{"compound": "H-containing amorphous SiOCN (11 at.% H, simulated as Si40O40N18C10H14)", "system": "reaction Si-N + H2S → Si-SH + H-N of one molecule with one Si-N bond, at one 1.72 Å bond picked for a low transition state, with the attacked Si bonded to 1 O and 3 N, and the leaving N to 1 H and 2 Si at angles of 116° and 116° to the bond, before the molecule comes", "method": "r2SCAN+rVV10", "remark": "the glass is a bond-switching model", "Bader charge of the attacked Si [e]": 3.14, "Bader charge of the leaving N [e]": -2.00}
{"compound": "borosilicate glass with a 4:15 molar ratio of boron to silicon (model composition Si30B8O72)", "system": "reaction Si-O + H2 → Si-H + H-O of one molecule with one Si-O bond, at a single typical bond 1.63 Å long, where the attacked silicon has 4 Si–O bonds and the leaving oxygen has 2 O–Si bonds 126° apart, ahead of the molecule's arrival", "method": "r2SCAN+rVV10", "remark": "the glass is a bond-switching model", "Bader charge of the attacked Si [e]": 3.26, "Bader charge of the leaving O [e]": -1.63}
{"compound": "amorphous-phase TiSi2O6", "system": "reaction Si-O + H2O → Si-OH + H-O of one molecule with one Si-O bond, at the saddle point for breaking a typical 1.61 Å bond between the Si under attack (4 O neighbors) and the leaving O (2 Si neighbors, bond angle 134°)", "method": "r2SCAN+rVV10", "remark": "a learned potential made the glass; other bonds change too; the attacked bond doesn't fully break", "Bader charge of the attacked Si [e]": 3.23, "Bader charge of the leaving O [e]": -1.52, "Bader charge of the molecule's O [e]": -1.30, "Bader charge of the transferred H [e]": 0.68}
{"compound": "hydrogenated amorphous silicon carbide (SiC:H) with 42% H (modelled as Si40C44H60)", "system": "reaction Si-C + H2S → Si-SH + H-C of one molecule with one Si-C bond, at one 1.9 Å bond picked for a low transition state, with the attacked Si bonded to 4 C, and the leaving C to 4 Si at angles of 84°, 104° and 136° to the bond, in the product", "method": "r2SCAN+rVV10", "remark": "the glass is a bond-switching model", "Bader charge of the attacked Si [e]": 2.69, "Bader charge of the leaving C [e]": -2.08, "Bader charge of the molecule's S [e]": -0.57, "Bader charge of the transferred H [e]": -0.01}
{"compound": "amorphous-phase Al2SiO5", "system": "reaction Si-O + H2 → Si-H + H-O of one molecule with one Si-O bond, at the saddle point for breaking a typical 1.61 Å bond between the Si under attack (4 O neighbors) and the leaving O (2 Si neighbors, bond angle 144°)", "method": "r2SCAN+rVV10", "remark": "a learned potential made the glass; other bonds change too", "Bader charge of the attacked Si [e]": 3.19, "Bader charge of the leaving O [e]": -1.54, "Bader charge of the molecule's attacking H [e]": -0.57, "Bader charge of the transferred H [e]": 0.51}
{"compound": "organosilicate glass (SiCOH) with CH2 as a quarter of its bridges (modelled as Si32C16O48H32)", "system": "reaction Si-O + H2S → Si-SH + H-O of one molecule with one Si-O bond, at one 1.63 Å bond picked for a low transition state, with the attacked Si bonded to 3 O and 1 C, and the leaving O to 2 Si at an angle of 138° to the bond, with the molecule beside it, before it reacts", "method": "r2SCAN+rVV10", "remark": "the glass is a bond-switching model", "Bader charge of the attacked Si [e]": 3.14, "Bader charge of the leaving O [e]": -1.64, "Bader charge of the molecule's S [e]": 0.04, "Bader charge of the transferred H [e]": -0.02}
{"compound": "low-k organosilicate glass (SiCOH) with a 1:1 CH3:Si ratio (Si22C22O33H66 supercell)", "system": "reaction Si-O + CH3OH → Si-OCH3 + H-O of one molecule with one Si-O bond, single typical bond, r = 1.62 Å, empty glass: target Si bonded to 3 O and 1 C, leaving O to 2 Si, inclined 132° to the bond", "method": "r2SCAN+rVV10", "remark": "the glass is a bond-switching model", "Bader charge of the attacked Si [e]": 3.15, "Bader charge of the leaving O [e]": -1.64}
{"compound": "amorphous-phase Si2N2O", "system": "reaction Si-N + H2S → Si-SH + H-N of one molecule with one Si-N bond, at one 1.87 Å bond picked for a low transition state and for a low product, with the attacked Si bonded to 1 O and 3 N, and the leaving N to 3 Si at angles of 89° and 153° to the bond, before the molecule comes", "method": "r2SCAN+rVV10", "remark": "a learned potential made the glass", "Bader charge of the attacked Si [e]": 3.10, "Bader charge of the leaving N [e]": -2.27}
{"compound": "amorphous-phase Si4O5N2", "system": "reaction Si-O + H2 → Si-H + H-O of one molecule with one Si-O bond, unreacted molecule next to one representative bond, d(Si–O) = 1.62 Å, ∠Si–O–Si = 124°, attacked Si bound to 3 O + 1 N, leaving O to 2 Si", "method": "r2SCAN+rVV10", "remark": "a learned potential made the glass", "Bader charge of the attacked Si [e]": 3.23, "Bader charge of the leaving O [e]": -1.63, "Bader charge of the molecule's attacking H [e]": 0.03, "Bader charge of the transferred H [e]": -0.04}
{"compound": "silicon oxycarbide (amorphous, 9 at% C, 0 at% H, model formula Si42C10O64)", "system": "reaction Si-C + HCl → Si-Cl + H-C of one molecule with one Si-C bond, FS, typical bond of 1.89 Å, Si bonded to 2 O and 2 C, leaving C to 4 Si at 82°, 112° and 120° to it", "method": "r2SCAN+rVV10", "remark": "the glass is a bond-switching model", "Bader charge of the attacked Si [e]": 2.99, "Bader charge of the leaving C [e]": -2.07, "Bader charge of the molecule's Cl [e]": -0.73, "Bader charge of the transferred H [e]": 0.00}
{"compound": "silicon-rich hydrogenated amorphous silicon nitride (SiN:H) with 13% H (modelled as Si52N56H16)", "system": "reaction Si-H + H2 → Si-H + H2 of one molecule with one Si-H bond, at one 1.48 Å bond picked as typical, with the attacked Si bonded to 1 H and 3 N, and the leaving H to 1 Si, with the molecule beside it, before it reacts", "method": "r2SCAN+rVV10", "remark": "the glass is a bond-switching model", "Bader charge of the attacked Si [e]": 2.99, "Bader charge of the leaving H [e]": -0.67, "Bader charge of the molecule's attacking H [e]": 0.01, "Bader charge of the transferred H [e]": -0.02}